Relaxed structures from a DFT study of N2H4 adsorbed on fluorinated β-Ga2O3(010), with 2.9 terminal F and 8.7 bridging F per nm²

They can include metastable forms and reference structures, such as a clean host or a free molecule. Learned potentials proposed many of the starting structures, and made any amorphous part.

A slab (F32Ga48H4N2O56), relaxed in r2SCAN+rVV10 with the first 48 atoms held:
142
Lattice="11.595 0 0 -2.9132 11.8541 0 0 0 27" pbc="T T F"
F 0.421 1.846 5.002
F 6.207 1.847 5.006
F 2.45 10.017 5.001
F 8.243 10.016 5
F 1.438 5.93 5.186
F 7.235 5.929 5.186
F 4.337 5.929 5.371
F 10.134 5.93 5.371
Ga 0.072 5.023 6.224
Ga 5.868 5.022 6.224
Ga 2.802 6.839 6.224
Ga 8.6 6.838 6.224
F 1.545 0.019 6.572
F 7.342 0.02 6.572
Ga 1.179 1.976 6.566
Ga 6.975 1.976 6.567
O 1.456 3.825 6.609
F 4.438 3.794 6.647
O 7.253 3.825 6.608
F 10.237 3.793 6.646
O 1.418 8.035 6.608
O 7.216 8.034 6.609
F -1.565 8.067 6.646
F 4.232 8.066 6.645
Ga 1.692 9.885 6.566
Ga 7.489 9.884 6.566
F 1.327 11.842 6.574
F 7.125 11.844 6.573
O 0.003 5.939 7.832
O 2.871 5.923 7.832
O 5.801 5.938 7.832
O 8.669 5.922 7.832
O 2.711 2.022 7.922
O 8.508 2.022 7.923
Ga 2.882 4.02 7.894
Ga 8.68 4.019 7.893
Ga -0.009 7.841 7.893
Ga 5.79 7.84 7.894
O 0.161 9.838 7.921
O 5.959 9.839 7.92
Ga 4.268 1.071 8.055
Ga 10.066 1.071 8.054
O 0.104 1.823 8.086
O 5.9 1.823 8.087
O 2.77 10.037 8.085
O 8.567 10.038 8.085
Ga -1.396 10.79 8.053
Ga 4.402 10.79 8.053
Ga -0.034 4.844 9.316
Ga 5.761 4.848 9.319
Ga 2.917 7.012 9.321
Ga 8.705 7.014 9.319
O 4.158 3.966 9.373
O 9.955 3.968 9.374
O -1.283 7.891 9.376
O 4.517 7.902 9.374
O 1.534 3.839 9.472
O 7.337 3.85 9.467
O 1.337 8.004 9.465
O 7.14 8.026 9.473
O 4.267 0.053 9.582
O 10.061 0.08 9.614
Ga 1.334 1.848 9.567
Ga 7.144 1.858 9.557
Ga 1.532 9.996 9.556
Ga 7.33 10.021 9.571
O -1.385 11.793 9.59
O 4.404 11.803 9.581
O 5.857 5.891 10.845
Ga 2.982 4.065 10.889
Ga 8.779 4.08 10.885
O 0.062 5.857 10.862
O 2.812 5.979 10.853
O 8.614 5.997 10.864
Ga -0.102 7.771 10.887
Ga 5.696 7.808 10.893
O 2.793 2.077 10.98
O 8.587 2.084 10.997
O 0.09 9.764 10.984
O 5.888 9.795 10.991
Ga 4.362 1.074 11.12
O 0.176 1.934 11.097
O 5.959 1.972 11.066
O 2.713 9.879 11.067
O 8.485 9.948 11.099
Ga -1.478 10.777 11.138
Ga 4.308 10.778 11.117
Ga 10.156 1.07 11.194
O 4.22 4.12 12.37
O 10.013 4.1 12.379
Ga 0.059 4.834 12.386
Ga 5.838 4.895 12.379
Ga 2.827 6.981 12.389
Ga 8.613 7.027 12.387
O -1.334 7.737 12.369
O 4.454 7.739 12.367
Ga 7.22 1.92 12.541
O 1.62 3.897 12.526
O 7.396 3.95 12.49
O 1.266 7.921 12.513
O 7.054 7.959 12.523
Ga 1.443 9.932 12.543
O 7.252 0.013 12.601
Ga 1.459 1.875 12.569
Ga 7.246 9.993 12.612
O -1.398 11.831 12.64
O 1.44 11.838 12.604
O 10.129 0.06 12.765
F -0.055 2.115 13.812
O 2.882 2.094 13.845
F 5.68 2.171 13.799
Ga 8.87 4.005 13.849
F 2.984 9.689 13.799
F 8.8 9.695 13.767
O 5.798 9.754 13.842
O 8.564 2.167 13.865
Ga 3.135 3.945 13.877
F 0.092 5.902 13.883
F 2.788 5.914 13.878
F 5.888 5.94 13.885
F 8.58 5.944 13.88
Ga -0.241 7.864 13.876
Ga 5.538 7.909 13.879
O 0.068 9.704 13.86
Ga 4.292 0.91 14.211
Ga 4.384 10.932 14.2
Ga -1.273 10.897 14.254
Ga 9.972 1.05 14.361
F 5.798 0.006 15.056
F -2.508 11.677 15.297
F 0.168 11.826 15.285
F 5.584 11.834 15.306
F 3.766 4.09 15.499
F 9.597 4.107 15.461
F -0.981 7.727 15.452
F 4.816 7.763 15.462
N 10.304 1.546 16.265
H 0.671 1.804 16.256
H -0.204 3.19 16.281
H 9.506 2.119 16.538
N -0.115 2.268 16.7
H 10.26 0.696 16.82

A slab (F32Ga48H4N2O56), relaxed in r2SCAN+rVV10 with the first 48 atoms held:
142
Lattice="11.595 0 0 -2.9132 11.8541 0 0 0 27" pbc="T T F"
F 0.421 1.846 5.002
F 6.207 1.847 5.006
F 2.45 10.017 5.001
F 8.243 10.016 5
F 1.438 5.93 5.186
F 7.235 5.929 5.186
F 4.337 5.929 5.371
F 10.134 5.93 5.371
Ga 0.072 5.023 6.224
Ga 5.868 5.022 6.224
Ga 2.802 6.839 6.224
Ga 8.6 6.838 6.224
F 1.545 0.019 6.572
F 7.342 0.02 6.572
Ga 1.179 1.976 6.566
Ga 6.975 1.976 6.567
O 1.456 3.825 6.609
F 4.438 3.794 6.647
O 7.253 3.825 6.608
F 10.237 3.793 6.646
O 1.418 8.035 6.608
O 7.216 8.034 6.609
F -1.565 8.067 6.646
F 4.232 8.066 6.645
Ga 1.692 9.885 6.566
Ga 7.489 9.884 6.566
F 1.327 11.842 6.574
F 7.125 11.844 6.573
O 0.003 5.939 7.832
O 2.871 5.923 7.832
O 5.801 5.938 7.832
O 8.669 5.922 7.832
O 2.711 2.022 7.922
O 8.508 2.022 7.923
Ga 2.882 4.02 7.894
Ga 8.68 4.019 7.893
Ga -0.009 7.841 7.893
Ga 5.79 7.84 7.894
O 0.161 9.838 7.921
O 5.959 9.839 7.92
Ga 4.268 1.071 8.055
Ga 10.066 1.071 8.054
O 0.104 1.823 8.086
O 5.9 1.823 8.087
O 2.77 10.037 8.085
O 8.567 10.038 8.085
Ga -1.396 10.79 8.053
Ga 4.402 10.79 8.053
Ga -0.043 4.849 9.32
Ga 5.764 4.846 9.319
Ga 2.907 7.017 9.316
Ga 8.707 7.012 9.319
O 4.156 3.969 9.376
O 9.953 3.958 9.374
O -1.284 7.895 9.373
O 4.514 7.893 9.374
O 7.329 3.835 9.473
O 1.537 3.857 9.465
O 1.339 8.022 9.471
O 7.132 8.011 9.466
O 4.258 0.067 9.59
O 10.065 0.057 9.582
Ga 7.14 1.839 9.571
Ga 1.343 1.864 9.556
Ga 1.54 10.012 9.567
Ga 7.325 10.002 9.557
O -1.394 11.807 9.581
O 4.407 11.78 9.613
O 8.611 5.97 10.845
Ga 2.976 4.089 10.888
Ga 8.772 4.052 10.892
O 0.061 5.882 10.853
O 5.856 5.864 10.864
O 2.811 6.004 10.862
Ga -0.109 7.796 10.889
Ga 5.69 7.78 10.886
O 2.784 2.096 10.984
O 8.581 2.065 10.992
O 0.081 9.783 10.98
O 5.882 9.776 10.996
Ga 4.352 1.084 11.139
Ga 10.161 1.082 11.118
O 5.984 1.912 11.099
O 0.162 1.981 11.067
O 2.698 9.925 11.097
O 8.51 9.888 11.066
Ga -1.488 10.786 11.12
Ga 4.312 10.79 11.195
O 4.208 4.124 12.369
O 10.015 4.121 12.367
Ga 5.856 4.833 12.386
Ga 0.047 4.879 12.389
Ga 2.814 7.025 12.386
Ga 8.63 6.965 12.379
O -1.347 7.741 12.37
O 4.455 7.759 12.379
Ga 1.431 1.928 12.543
O 1.608 3.939 12.513
O 7.416 3.901 12.523
O 7.073 7.912 12.49
O 1.253 7.962 12.525
Ga 7.248 9.941 12.541
O 1.434 0.022 12.604
O 4.272 0.029 12.639
Ga 7.223 1.867 12.612
Ga 1.414 9.985 12.568
O 7.217 11.847 12.602
O 4.339 11.801 12.765
O 8.67 2.107 13.843
F -0.11 2.17 13.798
F 5.67 2.167 13.767
Ga 5.599 7.856 13.849
F 2.927 9.743 13.811
F 8.788 9.69 13.8
O -0.008 9.766 13.844
O 2.808 2.155 13.86
Ga 3.115 3.995 13.877
Ga 8.931 3.951 13.879
F 0.085 5.946 13.878
F 5.89 5.917 13.879
F 8.581 5.92 13.884
F 2.781 5.959 13.883
Ga -0.261 7.915 13.877
O 5.902 9.694 13.864
Ga 10.083 0.928 14.202
Ga -1.417 10.951 14.211
Ga 4.151 0.962 14.253
Ga 4.493 10.812 14.363
F 11.584 0.001 15.056
F 2.711 0.033 15.285
F 8.88 0.027 15.307
F 5.394 0.178 15.288
F 3.851 4.133 15.454
F 9.654 4.097 15.462
F 4.876 7.75 15.462
F -0.891 7.771 15.5
H 2.203 10.057 16.249
H 3.066 8.663 16.284
N 4.167 10.298 16.263
H 4.957 9.705 16.519
N 2.984 9.588 16.698
H 4.232 11.139 16.831

A slab (F32Ga48H4N2O56), relaxed in r2SCAN+rVV10 with the first 48 atoms held:
142
Lattice="11.595 0 0 -2.9132 11.8541 0 0 0 27" pbc="T T F"
F 0.421 1.846 5.002
F 6.207 1.847 5.006
F 2.45 10.017 5.001
F 8.243 10.016 5
F 1.438 5.93 5.186
F 7.235 5.929 5.186
F 4.337 5.929 5.371
F 10.134 5.93 5.371
Ga 0.072 5.023 6.224
Ga 5.868 5.022 6.224
Ga 2.802 6.839 6.224
Ga 8.6 6.838 6.224
F 1.545 0.019 6.572
F 7.342 0.02 6.572
Ga 1.179 1.976 6.566
Ga 6.975 1.976 6.567
O 1.456 3.825 6.609
F 4.438 3.794 6.647
O 7.253 3.825 6.608
F 10.237 3.793 6.646
O 1.418 8.035 6.608
O 7.216 8.034 6.609
F -1.565 8.067 6.646
F 4.232 8.066 6.645
Ga 1.692 9.885 6.566
Ga 7.489 9.884 6.566
F 1.327 11.842 6.574
F 7.125 11.844 6.573
O 0.003 5.939 7.832
O 2.871 5.923 7.832
O 5.801 5.938 7.832
O 8.669 5.922 7.832
O 2.711 2.022 7.922
O 8.508 2.022 7.923
Ga 2.882 4.02 7.894
Ga 8.68 4.019 7.893
Ga -0.009 7.841 7.893
Ga 5.79 7.84 7.894
O 0.161 9.838 7.921
O 5.959 9.839 7.92
Ga 4.268 1.071 8.055
Ga 10.066 1.071 8.054
O 0.104 1.823 8.086
O 5.9 1.823 8.087
O 2.77 10.037 8.085
O 8.567 10.038 8.085
Ga -1.396 10.79 8.053
Ga 4.402 10.79 8.053
Ga -0.033 4.843 9.316
Ga 5.76 4.848 9.318
Ga 2.917 7.012 9.321
Ga 8.706 7.016 9.318
O 4.157 3.965 9.372
O 9.955 3.966 9.373
O -1.282 7.892 9.376
O 4.517 7.903 9.373
O 1.532 3.836 9.473
O 7.337 3.85 9.466
O 1.337 8.004 9.464
O 7.142 8.029 9.473
O 4.269 0.052 9.581
O 10.06 0.083 9.616
Ga 1.333 1.846 9.571
Ga 7.143 1.859 9.556
Ga 1.531 9.996 9.555
Ga 7.33 10.024 9.572
O -1.385 11.791 9.593
O 4.404 11.806 9.579
O 5.86 5.894 10.84
Ga 2.981 4.06 10.889
Ga 8.779 4.081 10.882
O 0.061 5.855 10.862
O 2.812 5.975 10.851
O 8.617 5.998 10.862
Ga -0.1 7.77 10.887
Ga 5.696 7.811 10.892
O 2.792 2.074 10.981
O 8.586 2.084 11.002
O 0.091 9.766 10.985
O 5.888 9.798 10.991
Ga 4.361 1.073 11.119
O 0.179 1.927 11.105
O 5.957 1.974 11.064
O 2.715 9.878 11.064
O 8.483 9.958 11.103
Ga -1.476 10.78 11.147
Ga 4.309 10.781 11.114
Ga 10.156 1.07 11.199
O 4.224 4.121 12.364
O 10.019 4.09 12.371
Ga 0.064 4.83 12.385
Ga 5.84 4.9 12.375
Ga 2.827 6.974 12.389
Ga 8.613 7.034 12.38
O -1.335 7.743 12.365
O 4.454 7.732 12.367
Ga 7.215 1.926 12.537
O 1.624 3.894 12.527
O 7.398 3.955 12.482
O 1.267 7.916 12.506
O 7.053 7.962 12.52
Ga 1.445 9.929 12.538
O 7.255 0.017 12.598
Ga 1.457 1.871 12.584
Ga 7.249 9.999 12.617
O 1.449 11.836 12.603
O -1.392 11.826 12.656
O 10.117 0.068 12.777
F -0.042 2.098 13.835
O 2.893 2.094 13.843
F 5.685 2.176 13.799
Ga 8.875 4.018 13.839
F 2.981 9.681 13.796
O 5.795 9.749 13.836
F 8.796 9.707 13.767
O 8.536 2.186 13.887
Ga 3.148 3.941 13.877
F 0.092 5.905 13.877
F 2.788 5.908 13.88
F 5.894 5.939 13.884
F 8.577 5.949 13.874
Ga -0.241 7.86 13.874
Ga 5.539 7.904 13.877
O 0.08 9.696 13.861
Ga 4.303 0.913 14.207
Ga 4.38 10.92 14.188
Ga -1.249 10.891 14.271
Ga 9.921 1.057 14.371
F 5.828 0.008 15.053
F 0.218 11.815 15.287
F 5.595 11.814 15.297
F 9.662 4.139 15.422
F -0.994 7.73 15.444
F -2.434 11.621 15.384
F 3.843 4.09 15.473
F 4.817 7.762 15.461
H 10.998 2.409 16.141
N 10.41 1.582 16.228
H 10.998 0.854 16.629
H 9.006 2.809 16.864
H 8.641 1.227 17.052
N 9.374 1.916 17.182
